First-principles data

decomposition of surface-bound CH$_{4}$ to surface-bound CH$_{3}$ and hydrogen adatom on Ir(211)
functional: rev-vdW-DF2
remark: not checked against measurements
reaction energy relative to isolated adsorbed species, without coadsorbate interactions: -0.80 eV

Lu3Ru2Ge3 in Cmcm, r2SCAN structure, axes a < b < c
functional: r²SCAN with spin–orbit coupling
Sharvin conductance per unit area through the (001) plane: 0.152 ×10¹⁵ S/m²
Sharvin conductance per unit area through the (100) plane: 0.307 ×10¹⁵ S/m²
Sharvin conductance per unit area through the (010) plane: 0.200 ×10¹⁵ S/m²
Sharvin conductance per unit area through the (110) plane: 0.291 ×10¹⁵ S/m²
Sharvin conductance per unit area through the (101) plane: 0.297 ×10¹⁵ S/m²
Sharvin conductance per unit area through the (011) plane: 0.184 ×10¹⁵ S/m²

amorphous Si$_{3}$N$_{4}$ with NH$_{2}$ and NH surface densities of 4.3 and 4.3 nm⁻², etch step (*N)2(*NH)SiF + HF(g) + H2O(g) → (*N)(*NH)SiF2 + *NH + H2O(g) (HF breaking the Si-N back bond (to *N), with H2O as the proton's relay), at the Si atom initially bonded to one F (1.61 Å) and three N (1.70, 1.78, 1.82 Å), 1.78 Å bond cleaved, 1.16 nm² surface cell
functional: HSE06-D3(BJ)//r²SCAN+rVV10
remark: not checked against measurements; a better way to the gas may need less; its edge-sharing tetrahedra may be unusually reactive; one patch of a glass that a learned potential made; one site of one small amorphous model; the surface is metastable, as it has a lower form
desorption energy of the gas-phase product: 0.54 eV

SiI2OC(CH3)(CHC(CH3)(O)) adsorbed on Ru/Si-terminated CsCl-type RuSi(110)
functional: rev-vdW-DF2
minimum adsorbate–surface O–Ru distance: 2.17 Å
minimum adsorbate–surface C–Ru distance: 2.20 Å
minimum adsorbate–surface Si–Ru distance: 2.34 Å
minimum adsorbate–surface I–Ru distance: 2.81 Å
r$_{max}$(C–C), adsorbate-internal bonds: 1.51 Å
maximum C-O bond length within the adsorbate: 1.39 Å

Σ5 (001) twist grain boundary in rock-salt TiN
functional: r²SCAN
remark: not checked against measurements; the cut leaves faces that lie above the crystal's plain ones
separation energy: 1.40 J m⁻²

trimethyl(pyrrolidino)silane adsorbed on amorphous HfO2 with 6.7 OH per nm², coverage 0.84 per nm², intact
functional: HSE06-D3//r²SCAN+rVV10
remark: not checked against measurements; one small patch, and a learned potential made the glass
energy of adsorption, negative when adsorption is favorable: -1.42 eV

aluminum- and germanium-doped Pca2_1 HfO$_{2}$ with the two dopants on 12.5% and 6.25% of the cation sites respectively and 3.12% of the O sites vacant for charge compensation, cell and ions relaxed to zero stress, single Hf$_{26}$Al$_{4}$Ge$_{2}$O$_{62}$ SQS cell
functional: r²SCAN
remark: not checked against measurements; the polar phase is strongly distorted
a-axis lattice parameter: 5.237 Å
lattice constant b: 4.991 Å
c-axis lattice constant: 5.005 Å

gas-phase reaction WOF4 → WF4 + O
functional: RPBE//PBE0-D3(BJ)
remark: not checked against measurements
molar reaction enthalpy at 298 K: 709.6 kJ/mol

wurtzite GaN containing 4.17 at.% dysprosium relative to total cations, cell and ions relaxed to zero stress, single Ga$_{46}$Dy$_{2}$N$_{48}$ SQS cell
functional: r²SCAN+rVV10
remark: not checked against measurements
k$_{t}$^2: 2.1 %

third transition state in the aqueous cleavage of the Zr-N bond of ZrF3-NHZr(OH)3 (a cluster model of the oxidised surface of a nitride of Zr) by HF2⁻, 3 further explicit waters, etchant at 1 mol/L, a path on which the metal first binds the new group; at this point: Zr-N breaks
functional: B3LYP-D4/C-PCM
zirconium–nitrogen separation along the bond to the leaving group: 3.424 Å
imaginary frequency magnitude: 114 cm^-1

wurtzite GaN containing 4.17 at.% erbium relative to total cations, fully relaxed, one Ga$_{46}$Er$_{2}$N$_{48}$ SQS, uniform switching through the layered hexagonal (P6_3/mmc) structure
functional: GGA-PBEsol
remark: the same calculation in r2SCAN+rVV10 missed its lab check; real films switch at far lower fields
forward intrinsic coercive field (maximum-slope estimate from the switching path): 37.3 MV/cm
backward intrinsic coercive field (maximum-slope estimate from the switching path): 37.4 MV/cm

Sr-doped 180° (100) domain wall (Sr on the Hf site) in the polar orthorhombic Pca2_1 phase of HfO$_{2}$, with the tetragonal pattern reversed and the polar layers in register, charge -2, defect at (0, 0, 0) of the non-polar parent's cell, one defect per 51 Å² of wall
functional: PBEsol on r²SCAN+rVV10 geometries
remark: not checked against measurements; uncorrected for its images' field, which can attract the wall
defect-to-DW binding energy (positive means attraction): 0.305 eV
absolute energy difference between the two domains: 0.003 eV

the gas-phase dissociation C6F12O → CF3CFC(O)CF2CF3 + CF3, parent molecule: perfluoro(2-methyl-3-pentanone)
functional: r²SCAN-D4//ωB97X-D3(BJ)
remark: not checked against measurements
D_0: 2.98 eV

the transition state for diffusion of B into the Pt(111) surface, 2.1 B atoms/nm², between its most stable site up to 2.15 Å deep and that 2.15 to 4.3 Å deep
functional: rev-vdW-DF2
perpendicular height of boron measured from the outermost atoms of the clean surface: -2.42 Å
minimum B–Pt interatomic distance: 1.93 Å
net charge on boron (Bader partitioning): 1.11 e

elementary step Al(N(CH$_{3}$)$_{2}$)Cl* → N(CH$_{3}$)$_{2}$* + AlCl* over RhAl(110) (Al/Rh-terminated)
functional: optB88-vdW//rev-vdW-DF2
remark: this method puts whole depositions too far uphill
reaction energy relative to isolated adsorbed species, without coadsorbate interactions: 0.56 eV

non-crystalline SiO$_{2}$ carrying 4.1 OH per nm² of surface, C atom (in a molecule with no bond to the surface; bonded to 3 H and N; one of 2 alike) of intact adsorbed SiMe3(NMe2), adsorbed at a surface density of 0.69 × 10¹⁴ per cm²
functional: r²SCAN+rVV10
remark: one small patch, and a learned potential made the glass; the surface is metastable, as it has a lower form
shortest C–H bond: 1.09 Å
maximum C–H bond length: 1.10 Å
bond distance R(C–N): 1.47 Å
vertical distance above the highest heavy atom of the adsorbate-free surface: 1.9 Å

thermal ALD of Rh on Rh(111) from Rh(MeCp)(chd), then HI, then H2, doses: 10 Pa for 2 s then 100 Pa for 10 s then 100 Pa for 10 s, with 5 s purges, chd: 1,3-cyclohexadiene
functional: a mean-field microkinetic model on r²SCAN+rVV10//rev-vdW-DF2 (worse than guessing on published processes)
remark: this model missed its lab check; the model has no sink for the precursor's carbon, so any that stays limits growth; the slab's lower magnetic state isn't used
minimum temperature of the ALD window, scanned from 50 to 400 °C: 325 °C

a-In-Zn-O (cation ratio In:Zn = 5:1), In atom (neighbours O at 2.03, 2.11, 2.13 and 2.18 Å; nearest metal In at 3.23 Å; 2.34 Å from the defect) at an O vacancy (charge +1; the missing O was bonded to 3 In; nearest metals In at 2.0 Å, In at 2.0 Å, In at 2.3 Å, Zn at 3.4 Å and Zn at 3.5 Å)
functional: r²SCAN
remark: a learned potential made the glass; it may ionize in a larger cell; this form is never the stable one in HSE06
s contribution to the local spin moment in the PAW sphere: 0.013 electrons
p-orbital spin population in the atom's PAW sphere: 0.003 electrons
atomic d spin population ρ$_{d}$ within the PAW radius: 0.004 electrons

oxygen vacancy (V_O) in low-density amorphous InGaZnO$_{4}$ (ρ = 4.75 g/cm³)
functional: HISS
remark: a learned potential made the glass; not checked against measurements
standard deviation of the (+2/0) charge transition level over sites: 0.48 eV
standard deviation among sites of the charge-state transition level (+2/0), after any energetically downhill hop in either charge state: 0.34 eV
inter-site standard deviation of the ε(+2/0) transition level, same-site charge states: 0.42 eV

gaseous BBrI2, name: bromodiiodoborane
functional: ωB97X-D3(BJ)
zero-point energy correction: 0.149 eV

4-atom Ag cluster on Ru(0001), with a full layer of H in fcc hollows, adsorbed without reacting with the surface
functional: r²SCAN+rVV10
remark: this method missed its lab check
energy of the heaped or upright form less the flat-lying form: -0.20 eV

gaseous BMe2F, name: fluorodimethylborane
functional: ωB97M-V without VV10//ωB97X-D3(BJ)
remark: not checked against measurements
average static electronic dipole polarizability: 6.05 Å^3

fluorite CaF$_{2}$, H$_{i}$–H$_{i}$ center, lowest-energy configuration for each charge state
functional: HSE
remark: the pair may not be bound; an unsure charge correction; not checked against measurements
pressure coefficient of the (+2/0) transition level relative to the valence band maximum: -40 meV/GPa
pressure coefficient of E$_{C}$ − ε(+2/0): 116 meV/GPa

a-In-Zn-O (cation ratio In:Zn = 1:5), Zn atom (bonded to 4 O at 1.91 to 2.11 Å) (the higher in coupling of 2 such), quenched, defect-free, sample ID 2
functional: LAK on r²SCAN geometries
remark: such values missed their lab check; a learned potential made the glass; the sign means little, as η is near 1
⁶⁷Zn C_Q: -19.5 MHz